compound	space group	system	functional	remark	result
F-terminated α-cristobalite SiO2(101) (4.9 F nm⁻²)	-	etch step (*O)3SiF + CF2(g) → (*O)2SiF-CF2-*O (CF2 inserting into the Si-O back bond), 1.63 nm² slab model	transition-state theory on RPBE//r2SCAN+rVV10	r2SCAN+rVV10 missed its lab check on barriers	log10(r/s⁻¹) for barrier crossing per vacant site from the gas at 1 Torr and 25 °C -14.4; log10(r/s⁻¹) for barrier crossing per vacant site from the gas at 1 Torr and 250 °C -7.8; log10(r/s⁻¹) for barrier crossing per vacant site from the gas at 1 Torr and 600 °C -4.1
gas-phase dissociation SnCl2(OMe)⁺ → SnCl2⁺ + OCH3	-	-	ωB97M-V//ωB97X-D3(BJ)	not checked against measurements	E_diss at 0 K 2.87 eV
MeOH adsorbed on Si(100)-(2×1), with one H on each dimer atom	-	coverage 0.85 per nm², intact	HSE06-D3//r2SCAN+rVV10	not checked against measurements	adsorption energy (negative if bound) -0.28 eV
bare TiN(100) against amorphous SiO2 terminated by 4.1 OH per nm²	-	initial uptake of bis(cyclopentadienyl)ruthenium after the inhibitor aniline (100 Pa; a layer with a one-molecule gap in each cell wherever it stays), 10 Pa precursor partial pressure	transition-state theory on r2SCAN+rVV10 (no better than guessing on published processes)	this method missed its lab check on sticking probabilities; first steps on ideal surfaces, not a film's selectivity; one patch of a glass that a learned potential made; the limits are for a further step that takes 1 s or no time; the slab has a lower form; this approach missed its lab check on selectivity; uptake on TiN(100) is rough	lower limit of lg(r_TiN(100)/r_SiO2) at 150 °C 16.4; upper bound of the log10 uptake-rate ratio of TiN(100) to SiO2 at 150 °C 18.2
reaction Ru(cod)(CO)3(g) + 22 O3(g) → Ru(s) + 8 CO2(g) + 3 CO(g) + 22 O2(g) + 6 H2O(g)	-	cod: 1,5-cyclooctadiene	rev-vdW-DF2	this method missed its lab check, putting depositions too far uphill	E_elec(products) − E_elec(reactants) -71.99 eV; ΔrG at 200 °C, pi = 1 bar for every gas -83.09 eV; ΔrG at 300 °C, pi = 1 bar for every gas -85.44 eV; ΔrG at 400 °C, pi = 1 bar for every gas -87.73 eV
amorphous HfO2 with 6.7 OH per nm²	-	N atom (bonded to 2 C, and to Hf of the surface) of intact adsorbed pyridine, coverage 0.84 per nm²	HSE06 ΔSCF on r2SCAN+rVV10 geometries	its lab check passed, but had no case like this; one small patch, and a learned potential made the glass	N 1s XPS binding energy referred to the vacuum level of the surface before adsorption and calibrated to a single measured peak 404.35 eV
MoCp2 adsorbed on Mo(111)	-	-	RPBE//rev-vdW-DF2	the same calculation in rev-vdW-DF2 missed its lab check	formation energy referenced to solid Mo and gas-phase CH4 and H2 11.03 eV
the aqueous cleavage of the Ge-H bond of GeH(GeH3)2-H (a cluster model of germanium) by F⁻	-	4 further explicit waters, etchant at 1 mol/L, direct path with no adduct	PBE0-D3(BJ)/SMD//B3LYP-D4	this method missed its lab check	reactant-complex free energy at 25 °C, referenced to the free reactants 31.1 kJ/mol; G(TS) − ΣG(isolated reactants) at 25 °C for Ge–F formation and Ge–H scission with H transfer 161.7 kJ/mol; Gibbs free energy of the product complex relative to the separated reactants at 25 °C 62.6 kJ/mol
gaseous V(NEtMe)2	-	name: bis(ethylmethylamido)vanadium	binary-encounter-Bethe (BEB) theory on Hartree-Fock orbitals with an ωB97M-V threshold	not checked against measurements; Hartree-Fock's electronic state may differ from DFT's	total electron ionization cross section at 50 eV 23.2 Å²; total electron ionization cross section at 70 eV 24.7 Å²; total electron ionization cross section at 100 eV 24.2 Å²; total electron ionization cross section at 200 eV 19.4 Å²; total electron ionization cross section at 500 eV 11.5 Å²; total electron ionization cross section at 1000 eV 7.02 Å²
the aqueous cleavage of the Si-O bond of Si(OH)3-OSn(OH)3 (a cluster model of a silicate of Sn) by HF2⁻	-	3 further explicit waters, etchant at 1 mol/L, an alternative to the lowest path found, associative path	LC-ωPBE-D3(BJ)/SMD//B3LYP-D4	this method missed its lab check; the metal has fewer neighbors than in many solids, so may react far more easily than its film; the metal may hold too few waters; forms with a further bridge, which can be much lower, were left out	largest free energy barrier at 25 °C measured from the reactants or any preceding minimum 48.4 kJ/mol
bare Co(0001)	-	ordered monolayer of the carboxylic acid C12H24O2 (R-COOH → RCOO* + ½ H2, R = undecyl), 5.44 molecules per nm², 2 per cell	r2SCAN+rVV10 on rev-vdW-DF2 geometries	not checked against measurements	average reaction energy per adsorbate (uncoated surface and gas as reference, negative = favourable) -1.94 eV; substrate workfunction (WF) before SAM deposition 5.12 eV
CH3C(O)O(a) → CH3CO(a) + O(a) on the Cu(111) facet	-	-	RPBE//rev-vdW-DF2	not checked against measurements	reaction energy at infinite separation of the adsorbed species 1.85 eV
polar orthorhombic (Pca21) ZrO2 with Sc on 6.25% of the cation sites and compensating vacancies on 1.56% of the O sites	-	(001) film at -2% biaxial strain, one quasi-random Zr30Sc2O63 cell, uniform polarization reversal with oxygen crossing the cation planes, through Pbcm	r²SCAN	not checked against measurements	transition-state energy for polarization switching, relative to the initial polar state 129.0 meV per formula unit; end-point energy difference of the switching path (final minus initial) at fixed dopant arrangement 1.4 meV per formula unit; ferroelectric polarization Ps along c, half of the total reversal 2P_s 65.8 μC cm⁻²
otherwise H-covered 4H-SiC(000-1) with bilayer steps	-	reaction SiH4(g) → SiH3* + H* (dissociative adsorption; SiH3 goes to the Si atom and H to the C atom) at an atom of a step's edge and the lower terrace's nearest (bare Si and bare C), 2.62 nm² cell	r2SCAN+rVV10	not checked against measurements	adsorption energy prior to reaction, negative for binding -0.24 eV; reaction energy ΔE, separated reactants → product -3.38 eV
near-interfacial N-on-O defect (H added) in Al2O3 (amorphous) on In2O3(001) (bixbyite)	-	at a depth of 2.5 Å from interface 1 in bixbyite In2O3	TASK	one site in one model; shallow levels aren't counted; the passivant doesn't stay bonded at the defect	thermodynamically stable charge state q at EF = Ev of bixbyite In2O3 4 e; equilibrium charge state (EF at the CBM of bixbyite-type In2O3) 0.00 e
CH3CH2O adsorbed on the W (110) facet	-	-	rev-vdW-DF2	-	net QTAIM charge on the adsorbate -0.63 e; work function shift on adsorption at 1 adsorbate per 1.14 nm² -0.66 eV; ω_max of the adsorbate (harmonic) 3014 cm-1
F/Ge(100) adatom system (clean substrate, p(2×2) asymmetric-dimer model)	-	0.78/nm² coverage	r2SCAN+rVV10	-	net atoms-in-molecules (Bader) charge on the adsorbate -0.73 e; VL shift upon adsorption 0.28 eV; modulus of the adsorbate's Hirshfeld-projected spin magnetic moment 0.00 μ_B
HfOsSi	P-62m	after r2SCAN structural relaxation	LAK + Boltzmann transport with a constant mean free path	the same calculation in r2SCAN missed its lab check; so anisotropic that a polycrystal's value can lie far from the mean	Hall carrier density at 295 K from the absolute value of the average Hall coefficient 1.00 ×10²² cm⁻³
amorphous InGaZnO_x (In/Ga/Zn molar ratio 3/1/1)	-	O atom (neighbours Ga at 1.88 Å (which has 5 O), Zn at 1.98 Å (4 O), In at 2.22 Å (4 O), In at 2.49 Å (6 O); 3.49 Å from the defect) at an O vacancy (charge +1; the missing O was bonded to 4 In; nearest metals In at 2.2 Å, In at 2.2 Å, In at 2.3 Å, In at 2.3 Å and Ga at 3.8 Å)	r²SCAN	not checked against measurements; a learned potential made the glass; it may ionize in a larger cell; this form is never the stable one in HSE06	¹⁷O Fermi contact term -32.5 MHz; principal ¹⁷O hyperfine coupling constant of smallest magnitude -24.8 MHz; intermediate-magnitude ¹⁷O A-tensor principal component -24.8 MHz; ¹⁷O hyperfine principal value (largest in magnitude) -47.8 MHz
Cl_O in amorphous Ga-Zn oxide (Ga:Zn = 1:5)	-	O site, d(O–Ga) = 1.80, 1.82 Å and d(O–Zn) = 1.96 Å in the pristine structure, EF = E_CBM, chemical potentials from ½Cl2 and ½O2	HISS	a learned potential made the glass; not checked against measurements; one site in one model; the ion has left its site, so it's more like an interstitial near a neutral vacancy; includes a lasting rearrangement of the glass	E^f (q = -1) 2.80 eV
amorphous Ta2O5 surface with an OH density of 4.7 nm⁻²	-	reaction O-H* + HfCp2Cl2 → O-Hf(C5H5)2Cl* + HCl (HfCp2Cl2 = dichlorobis(cyclopentadienyl)hafnium), slab cell with a surface area of 1.27 nm²	HSE06-D3(BJ)//r2SCAN+rVV10	r2SCAN+rVV10 missed its lab check on barriers; one patch of a glass that a learned potential made; the slab has a lower form	activation barrier relative to the adsorbed state 0.82 eV; ΔE‡ relative to the separated reactants -0.92 eV
InGaZnO4	P2/m	tin–oxygen complex (Sn_Ga–O_i), Ga and Zn ordered in rows, charge -1, atom: Zn with 6 O at 1.88 to 2.30 Å, 1.9 Å from the defect	r2SCAN ΔSCF	such values missed their lab check, which had only other elements	Zn 2p binding energy shift with respect to the pristine bulk -0.84 eV; initial-state contribution to the Zn 2p core-level shift relative to the perfect crystal -0.82 eV; final-state term of the Zn 2p CLS (referenced to the defect-free bulk) -0.02 eV
gaseous SnCl2Br2⁺	-	doublet, cation of: dibromodichlorotin	ωB97X-D3(BJ)	-	r(Sn-Cl) (center to ligand) 2.231 Å; r(Sn-Br) (center to ligand) 2.489 Å; angle Br-Sn-Br 72 deg; Br-Sn-Cl bond angle 114 deg; angle Cl-Sn-Cl 119 deg
AlH3(NMe3) adsorbed on bare NiSi(010), in the setting Pnma, whose b is the shortest axis	-	adsorbed without dissociation, 0.89/nm²	r2SCAN+rVV10	the thin slab distorts; the surface is metastable, as it has a lower form; at best metastable, as a reacted form is lower in r2SCAN+rVV10	net atoms-in-molecules (Bader) charge on the adsorbate 0.29 e; Δφ upon adsorption -2.12 eV